Calculated properties

## Pbcn Hf0.5Zr0.5O2 (001) slab in vacuum (8 cation layers), indices in the a, b, c = 5.0, 5.7, 5.2 Å setting, Hf/Zr alternating plane by plane, adsorbate-free
LDA on r2SCAN+rVV10 geometries results
remark: not checked against measurements
surface energy σ (mean of both faces): 1.80 J/m2
energy above the bulk monoclinic (P21/c) polymorph: 591.2 meV per cation
parent-crystal ΔE vs. bulk monoclinic (P21/c): 194.3 meV per cation
vacuum-level difference ΔE_vac between the two sides (absolute value): 0.00 eV

## T-phase (P42/nmc) ZrO2 (001) film with 6 layers of metal ions and vacuum on both sides, indices based on a 3.6 × 3.6 × 5.2 Å unit cell, +1.5% in-plane biaxial strain, no adsorbates
one-shot HSE06 on r2SCAN+rVV10 orbitals and geometries results
remark: not checked against measurements; it may have no barrier to the lower form; only metastable
surface energy σ (mean of both faces, relative to the equally strained crystal): 1.18 J/m2
ΔE vs. unstrained bulk m-phase (P21/c): 457.1 meV per cation

## free-standing (100) slab of monoclinic (P21/c) HfO2 with 8 cation layers, clean slab
LDA on r2SCAN+rVV10 geometries results
remark: not checked against measurements
surface energy σ (mean of both faces): 2.03 J/m2
energy above the bulk monoclinic (P21/c) polymorph: 431.7 meV per cation
vacuum-level difference ΔE_vac between the two sides (absolute value): 0.00 eV

## substrate-free TiO2 film (tetragonal rutile, P42/mnm) with (101) orientation and 6 layers of cations, (2×1) cell, NH-for-O substitution at a coverage of 2 per 50 Å² on each side
r2SCAN on r2SCAN+rVV10 geometries results
remark: not checked against measurements
surface energy σ (mean of both faces, relative to the crystal and free NH3 and H2O at 0 K): 1.56 J/m2
total-energy change per substitution of NH for O on the bare film, with uptake of NH3 and release of H2O (negative when energetically favoured): 0.499 eV